Simulation summary

| Compound | Space group | System | Functional | Remark | Result | experiment |
|---|---|---|---|---|---|---|
| monoclinic TiRhCl₆ | C2 | atomically thin sheet, 2-layer stack | PBE+D3(BJ) | - | cleaving energy 0.24 J m⁻² | - |
| wurtzite cadmium(II) selenide (101̄0) surface | - | thickness t = 11.1 Å | HSEsol | - | theoretical min. direct gap 2.047 eV | bulk CdSe (hexagonal, P63mc): band gap 1.8 eV |
| rhombohedral germanium triphosphide (GeP₃) | R3̄m | (101̄1) surface plane, thickness t = 15.4 Å | PET-MAD-S 1.6 (machine-learned potential) | - | surface energy 0.48 J m⁻² | - |
| monoclinic ordered Hf₀.₅Ti₀.₅SSe | P2/m | neutral Ti_Hf, 24-site supercell, all Δμ = 0 relative to the elemental phases | PBE+D3(BJ) | - | formation energy E_f 0.78 eV | - |
| tetragonal silicon(IV) sulfide (110) surface | I4̄2d | thickness t = 6.0 Å | HSE06@PBE | - | theoretical min. direct gap 3.370 eV | - |
| monoclinic molybdenum(IV) telluride | - | atomically thin sheet, 2-layer stack | PBE+D3(BJ) | - | cleaving energy 0.61 J m⁻² | - |
| rhombohedral ordered In₀.₄Al₀.₆P₀.₈As₀.₂ | R3m | - | PET-OMat-S+D3(BJ) (machine-learned potential) | without LO-TO splitting | highest-frequency Γ mode without LO–TO splitting 465 cm⁻¹ | - |
| trigonal BiSbTe₂ | P3m1 | neutral Vac_Bi (site 1 of 3), 36-site supercell, all Δμ = 0 relative to the elemental phases | SevenNet-l3i5+D3(BJ) (machine-learned potential) | - | formation energy E_f 1.22 eV | - |
| orthorhombic tin(II) sulfide (SnS) | Pnma | (010) surface plane, thickness t = 4.0 Å | LDA | - | CBM depth below vacuum 4.21 eV | SnS (Pnma): electron affinity 3.65 eV (single crystal, 300 K, XPS and IPES) |
| rhombohedral CoAuTl₂Al₂ (112̄0) surface | R3̄m | thickness t = 8.4 Å | PBEsol | - | electron work function 4.14 eV | - |
| tetragonal Ba₄Zr₃SnO₁₂ | P4/mmm | neutral Vac_O (site 2 of 5), 40-site supercell, all Δμ = 0 relative to the elemental phases | PBEsol | - | formation energy E_f 6.54 eV | - |
| trigonal ordered Ge₀.₂₅Si₀.₇₅ | P3m1 | - | LDA | - | theoretical widest gap in the density of states around EF 0.221 eV; theoretical HOMO-LUMO gap 0.221 eV | - |
| trigonal zirconium(IV) telluride (ZrTe₂) | P3̄m1 | - | PBEsol | - | theoretical band gap Eg 0.00 eV | - |
| Ag | Fm-3m | (001) surface, 10.1 Å film | PBEsol | - | electronic DOS in a window of about ±0.2 eV centered on the Fermi energy 0.257 states/eV per atom | - |
| trigonal ordered Hf₀.₅Zr₀.₅Se₂ | P3̄m1 | P_Se (site 4 of 4), substituted fraction x = 1/24 | PET-OMat-S+D3(BJ) (machine-learned potential) | - | substitution energy E_sub 1.89 eV | - |
| Co2NiGe | Fm-3m | (110) surface, 4.0 Å film | PBEsol | - | surface energy 1.95 J m⁻² | - |